[DFT (r2SCAN)] InGa2AlAs4 [Cm], on the lattice of InGa2AlP4: average distance from each atom to its closest neighbor = 2.387 angstrom, average As-site bond length (4 nearest neighbors) = 2.415 angstrom
[DFT-PBE] SnSi3O8 [No. 65], on the lattice of GeSi3O8: average distance from each atom to its closest neighbor = 1.784 angstrom, average Sn-site bond length (6 nearest neighbors) = 1.975 angstrom
[DFT-PBEsol] In4Ga2Se5S, freestanding sheet, +0.75% biaxial strain in its plane: average distance from each atom to its closest neighbor = 2.515 angstrom, out-of-plane distance between the outermost atoms = 5.312 angstrom, shortest In–neighbor distance in the first coordination shell = 2.539 angstrom, longest In bond length in the first coordination shell = 2.763 angstrom
[DFT (r2SCAN)] alpha-Ga4GeO8, +6.75% shear strain between [010] and [001]: average distance from each atom to its closest neighbor = 1.849 angstrom, shortest O–neighbor distance in the first coordination shell = 1.820 angstrom, longest O bond length in the first coordination shell = 2.115 angstrom
[DFT-PBE] Ba3Ti2SnO9 [No. 38], +2.4% uniaxial strain along [001], other dimensions held: average distance from each atom to its closest neighbor = 2.143 angstrom, shortest Ti–neighbor distance in the first coordination shell = 1.882 angstrom, longest Ti bond length in the first coordination shell = 2.276 angstrom
[DFT-PBEsol] Co2AgCu3 [No. 6], on the lattice of Pt2AgCu3: average distance from each atom to its closest neighbor = 2.575 angstrom, average Co-site bond length (12 nearest neighbors) = 2.665 angstrom
[DFT-PBEsol] CaSn3O4, freestanding sheet: average distance from each atom to its closest neighbor = 2.167 angstrom, out-of-plane distance between the outermost atoms = 2.209 angstrom, a-axis length = 4.217 angstrom, cell parameter along the b axis = 7.089 angstrom, average Ca-site bond length (4 nearest neighbors) = 2.216 angstrom
[DFT-PBEsol] Sr2FeTaO6 [P4/mmm], +6.75% shear strain between [100] and [001]: average distance from each atom to its closest neighbor = 2.082 angstrom, shortest Ta–neighbor distance in the first coordination shell = 1.959 angstrom, longest Ta bond length in the first coordination shell = 1.963 angstrom